Simulation summary

C49-TiSi2(021), Si termination, with F in a subsurface interstitial site (axes a < c < b, the most weakly bound atom of an adsorbed layer of 4.9 F atoms/nm² (4 per cell), with the others left on the surface, most stable site 2.37 to 4.73 Å deep) was studied in rev-vdW-DF2 (remark: this method missed its lab check on pure metals; the real surface would probably be partly covered by its own adatoms), where its energy relative to F on the surface equals 3.98 eV.

Within rev-vdW-DF2, F at a subsurface interstitial site of the Ni/Si-terminated NiSi(010) surface (b < a < c, F adlayer at 5.2 nm⁻² (3/cell), most weakly held adatom, most stable site in the 2.15–4.3 Å depth range, coadsorbed atoms left on the surface) (remark: this method missed its lab check on pure metals) is found to have an energy relative to F on the surface of 4.13 eV.

F at a subsurface interstitial site of Pd(111) (weakest-bound F at 10.1 atoms/nm² (6/cell), most stable site at 2.15–4.3 Å depth, others still adsorbed) was studied in BEEF-vdW on rescaled rev-vdW-DF2 geometries (remark: the same calculation in rev-vdW-DF2 missed its lab check on pure metals; metastable, as a structure with a displaced host atom lies over 1 eV lower; reference state: metastable, as a structure with a displaced host atom lies lower), where its energy relative to F on the surface equals 1.94 eV.

subsurface interstitial F under the Si/Ti-terminated Ti5Si3(0001) surface (2.1 F atoms/nm², most stable site up to 2.15 Å deep) was studied in RPBE on rescaled rev-vdW-DF2 geometries (remark: the same calculation in rev-vdW-DF2 missed its lab check on pure metals; not fully relaxed; reference state: not fully relaxed), where its energy relative to F on the surface equals 1.68 eV.

subsurface interstitial F under the Si-terminated hexagonal MoSi2(10-11) surface (the most weakly bound atom of an adsorbed layer of 9.8 F atoms/nm² (7 per cell), with the others left on the surface, most stable site 2.15 to 4.3 Å deep) was studied in rev-vdW-DF2 (remark: this method missed its lab check on pure metals; metastable, as a structure with a displaced host atom lies lower; reference state: metastable, as a structure with a displaced host atom lies lower), where its energy relative to F on the surface equals 4.40 eV.